Computed values

Within DFT-LDA, O4 Ti1 Zr1 (Pnc2) is found to have a CBM effective mass of 2.55 m₀.
γ-P3N5 (biaxial ε_∥ = +2.4%, (001) plane) was studied in PBEsol+D3(BJ), where its CBM effective mass equals 0.76 m₀.